Compound, Method, Remark, Result
melt-quenched amorphous Si0.51Ca0.49O0.989N0.347, r2SCAN+rVV10, a learned potential made the glass, mean Born charge of Ca 2.37 e; mean Born charge of N -2.23 e; mean Born charge of O -1.92 e; mean Born charge of Si 2.96 e
melt-quenched amorphous Ge6S57Se37, r2SCAN+rVV10, a learned potential made the glass, mean Born charge of Ge 2.40 e; mean Born charge of S -0.29 e; mean Born charge of Se 0.05 e
melt-quenched amorphous H38Si34N28 (density 1.779 g/cm³), r2SCAN+rVV10, a learned potential made the glass, mean Born charge of H -0.42 e; mean Born charge of N -2.28 e; mean Born charge of Si 2.34 e
melt-quenched amorphous Si0.69B0.31O0.828N0.678, r2SCAN+rVV10, a learned potential made the glass, mean Born charge of B 2.03 e; mean Born charge of N -2.06 e; mean Born charge of O -1.75 e; mean Born charge of Si 3.24 e
melt-quenched amorphous 34.2Ta2O5–65.8TiO2 (mol%), r2SCAN+rVV10, a learned potential made the glass, mean Born charge of O -2.57 e; mean Born charge of Ta 6.43 e; mean Born charge of Ti 5.26 e
amorphous H40N30Si30 at 2.188 g/cm³, r2SCAN+rVV10, a learned potential made the glass, mean Born charge of H -0.32 e; mean Born charge of N -2.30 e; mean Born charge of Si 2.72 e
amorphous Si41C25B23H11 at 2.275 g/cm³, r2SCAN+rVV10, a learned potential made the glass, mean Born charge of B 0.41 e; mean Born charge of C -2.73 e; mean Born charge of H -0.53 e; mean Born charge of Si 1.61 e
amorphous Ge33S31Te29Se7, r2SCAN+rVV10, a learned potential made the glass, mean Born charge of Ge 2.38 e; mean Born charge of S -1.71 e; mean Born charge of Se -1.48 e; mean Born charge of Te -0.52 e
amorphous Si84B16 oxynitride with 59% N, r2SCAN+rVV10, a learned potential made the glass, mean Born charge of B 2.04 e; mean Born charge of N -2.22 e; mean Born charge of O -1.88 e; mean Born charge of Si 3.29 e
melt-quenched amorphous Si0.68Mg0.22B0.1O1.153N0.384, r2SCAN+rVV10, a learned potential made the glass, mean Born charge of B 2.06 e; mean Born charge of Mg 2.04 e; mean Born charge of N -2.03 e; mean Born charge of O -1.75 e; mean Born charge of Si 3.17 e
amorphous Ge23Sb20S38Te19, r2SCAN+rVV10, a learned potential made the glass, mean Born charge of Ge 2.38 e; mean Born charge of S -2.10 e; mean Born charge of Sb 2.75 e; mean Born charge of Te -1.57 e
melt-quenched amorphous 60.3SnO2–28.2In2O3–11.5WO3 (mol%), r2SCAN+rVV10, a learned potential made the glass, mean Born charge of In 3.39 e; mean Born charge of O -2.11 e; mean Born charge of Sn 4.13 e; mean Born charge of W 5.84 e